Simulation summary

- aluminum-doped HfO₂, antipolar orthorhombic phase (Pbca), 6.25% of cation sites doped, 1.56% of oxygen sites vacant as compensation, epitaxially strained to the (111) plane of the polar phase at -2% biaxial strain, in its own lowest-energy orientation, single Hf₃₀Al₂O₆₃ SQS: LDA (remark: not checked against measurements) theoretical band-gap energy (counting any defect levels) 3.58 eV
- ZrO₂ in the tetragonal P42/nmc structure with Mg replacing 3.12% of the cations, charge-balanced by vacancies on 1.56% of the O sites, epitaxially strained to the (111) plane of the polar phase at +2% biaxial strain, in its own lowest-energy orientation, single Zr₃₁MgO₆₃ SQS: HSE06 on r2SCAN+rVV10 geometries (remark: not checked against measurements; the tetragonal cell is distorted, and is tetragonal only on average) theoretical band-gap energy (counting any defect levels) 5.54 eV
- antipolar orthorhombic (Pbca) HfO2, clamped to the polar phase's (111) plane at -2% biaxial strain, in its own lowest orientation: HSE06 on r2SCAN+rVV10 geometries (remark: not checked against measurements) theoretical band-gap energy 6.09 eV
- AlN, layered hexagonal, buckling suppressed by constraint, cation-site dopants Mg (12.5%) and Si (12.5%), fully relaxed Al₃₆Mg₆Si₆N₄₈ supercell, one special quasi-random structure: HSE06 on r2SCAN+rVV10 geometries (remark: this method missed its lab check) theoretical band-gap energy (counting any defect levels) 4.33 eV
- Al,Ce-codoped t-Hf₀.₅Zr₀.₅O₂ (P42/nmc) with 12.5% Al and 6.25% Ce on the cation sublattice and 3.12% of O sites vacant for charge compensation, fully relaxed Hf₁₃Zr₁₃Al₄Ce₂O₆₂ supercell, one special quasi-random structure: HSE06 on r2SCAN+rVV10 geometries (remark: not checked against measurements; the tetragonal cell is distorted, and is tetragonal only on average) theoretical band-gap energy (counting any defect levels) 3.89 eV
- 3-layer stack of BN in Ab Ca Ab stacking, stacking notation starts at the bottom, capitals mark anions: rev-vdW-DF2 with spin-orbit coupling (remark: not checked against measurements) theoretical band-gap energy 4.40 eV
- polar o-phase of HfO₂ (Pca2_1) with Si substituting 6.25% of the cations and 1.56% of the O sites left vacant without charge compensation, fully relaxed, one Hf₃₀Si₂O₆₃ SQS, uniform shift-across (SA) switching path through Pbcm, O passing through the cation planes: HSE06 on r2SCAN+rVV10 geometries theoretical band-gap energy (at the transition state) 2.35 eV
- rutile-structured TiO₂, (110) film strained 25% of the way to the lattice of MoO2, space group Imma: DD-PBE0 on r2SCAN+rVV10 geometries (remark: not checked against measurements) theoretical band-gap energy 3.09 eV
- layered hexagonal (held flat) Al0.67Sc0.33N with Mg on 6.25% of the cation sites and compensating vacancies on 2.08% of the N sites, stress-free, one quasi-random Al29Sc16Mg3N47 cell: HSE06 on r2SCAN+rVV10 geometries (remark: this method missed its lab check) theoretical band-gap energy (counting any defect levels) 1.22 eV
- layered hexagonal Al₀.₆₇Sc₀.₃₃N doped with 8.33 cat% B, held flat, epitaxially strained to the (0001) plane of the wurtzite phase at -3% biaxial strain, single Al₂₈Sc₁₆B₄N₄₈ SQS: r2SCAN (remark: the same calculation in HSE06 missed its lab check) theoretical band-gap energy (counting any defect levels) 2.66 eV
- monoclinic (P21/c) ZrO2 with Be on 3.12% of the cation sites and compensating vacancies on 1.56% of the O sites, clamped to the polar phase's (001) plane at +2% biaxial strain, in its own lowest orientation, one quasi-random Zr31BeO63 cell: LDA (remark: not checked against measurements) theoretical band-gap energy (counting any defect levels) 3.56 eV
- 180° domain wall on the (010) plane of Pca2_1 Hf₀.₅Zr₀.₅O₂, with the tetragonal pattern reversed and the polar layers in register, which is locally Pbca, cations ordered in planes that alternate along c, at -3% biaxial strain across the polar axis: HSE06 on r2SCAN+rVV10 geometries (remark: not checked against measurements) theoretical band-gap energy (of a single domain, on the supercell's k-mesh) 5.62 eV, theoretical band-gap energy (with the walls, on the supercell's k-mesh) 5.60 eV, VBM energy measured from the VBM of a single domain -0.01 eV, conduction-band edge shift relative to a single domain -0.03 eV
- wurtzite-type Al₀.₆₇Sc₀.₃₃N with zinc substituted on 4.17% and hafnium on 4.17% of the cation sites, fully relaxed Al₂₈Sc₁₆Hf₂Zn₂N₄₈ supercell, one special quasi-random structure: HSE06 (remark: this method missed its lab check) theoretical band-gap energy (counting any defect levels) 4.07 eV
- polar o-phase of ZrO₂ (Pca2_1) with Si substituting 6.25% of the cations and 1.56% of the O sites left vacant without charge compensation, σ = 0, Zr₃₀Si₂O₆₃ SQS (one configuration), homogeneous P reversal through P4_2/nmc: HSE06 on r2SCAN+rVV10 geometries theoretical band-gap energy (at the transition state) 1.93 eV
- Be-doped zincblende Al₀.₇₅Sc₀.₂₅N (6.25% cation substitution) with charge-compensating vacancies on 2.08% of the N sites, fully relaxed Al₃₃Sc₁₂Be₃N₄₇ supercell, one special quasi-random structure: LDA (remark: the same calculation in HSE06 missed its lab check) theoretical band-gap energy (counting any defect levels) 1.44 eV
- single-layer WSe₂ encapsulated by one MoSe₂ layer on each side in an AbA BaB AbA sequence, sites labeled bottom to top, uppercase for anions and lowercase for cations, strained to the same lattice parameter: HSE06 on r2SCAN+rVV10 geometries (remark: not checked against measurements) theoretical band-gap energy 1.57 eV